DFT results

VP(10$\bar{1}$0) on a MgSiN$_2$(100) substrate by r2SCAN+rVV10 (remark: this method failed a lab check: work of separation) -> work of interfacial separation 1.24 J m⁻²